According to HSE06, monoclinic ZnSeF (C2) ((001) biaxial strain, ε∥ = +2.4%, ε⊥ = 0) has a frequency of the lowest Γ-point optical mode (negative values denote imaginary frequencies) of 66.06 cm-1.
According to MACE-MPA-0 (machine-learned potential), TaIrRuAl (R3m) has a formation energy of -0.70 eV/atom.